With r²SCAN and r²SCAN+rVV10, we obtain for Mg(BF4)2 [C2/m] a maximum polar-mode LO frequency ωLO of 1320 cm-1.
With r²SCAN+U and HSE06, we obtain for CaCo3(CO3)4 [P1] a maximum polar-mode LO frequency ωLO of 1607 cm-1.